Computed values

When a C atom (bonded to H and 2 C, and to Ni of the surface) of intact adsorbed thiophene on clean NiSi(010) (Pnma setting, b the shortest axis) (coverage = 0.89/nm2) is calculated with r²SCAN ΔSCF on r²SCAN+rVV10 geometries (remark: its lab check passed, but had no case like this; the thin slab distorts; the surface is metastable, as it has a lower form), the core-level C 1s binding energy (from the Fermi level, calibrated to one measured line) is 284.61 eV. When the reaction COH* → CO* + H* on Si-terminated C54-TiSi2(111) is calculated with rev-vdW-DF2, the O-H distance in the transition state (breaking bond) is 1.30 Å, the magnitude of the transition state's imaginary frequency (rigid slab) is 1271 cm-1, the net Bader charge on the adsorbate in the transition state is -1.53 e and the zero-point correction to the forward barrier is -0.17 eV.